Computed values

formula; functional; ideal work of separation [J/m2]; minimum interfacial distance [Å]; potential step due to the interface dipole [eV]
Pnma MoO3(100) on Pnma InSbS3(001); r2SCAN+rVV10; 0.19; 3.06; 0.64